With r2SCAN, we obtain for an O atom (bonded to 1 Ga and 3 Zn; 2.62 Å from the defect) at an O vacancy holding one H (charge -1; as H on metal; the missing O was bonded to 1 In, 1 Ga and 2 Zn; nearest metals Ga at 1.7 Å, Zn at 2.0 Å, Zn at 2.4 Å, In at 3.1 Å and Ga at 3.2 Å) in glassy InGaZnO4 (remark: such values missed their lab check; a learned potential made the glass; it may ionize in a larger cell; metals trap two of the electrons, and in HSE06 such forms are almost never as stable as charge +1; the sign means little, as η is near 1) a quadrupole coupling C_Q of ¹⁷O of -1.61 MHz and a field-gradient asymmetry η of 0.98.